Formula	System	Functional	Result
H-terminated GaN(0001)-(2×2) with N adatoms	reaction In(CH3)3(g) + H* → In(CH3)2* + CH4(g) (exchange with a surface group; the molecule's C atom bonds to the surface group's H atom, and the rest of the molecule stays on the surface) at a surface N adatom, 1.05 nm² slab cell	r2SCAN+rVV10	Bader charge of reacting N (TS) -1.54 e; Bader charge of reacting H (TS) 0.36 e; Bader charge of reacting In (TS) 1.34 e; Bader charge of reacting C (TS) -0.41 e
β-Si$_{3}$N$_{4}$(0001) terminated with 6.0 NH$_{2}$ and 6.0 NH groups per nm²	reaction N-H* + SiMe3(OMe) → N-SiMe3* + MeOH (first ligand exchange), 1.50 nm² slab cell	r2SCAN+rVV10	Bader charge of reacting N (TS) -1.78 e; Bader charge of reacting H (TS) 0.47 e; Bader charge of reacting Si (TS) 2.98 e; Bader charge of reacting O (TS) -1.25 e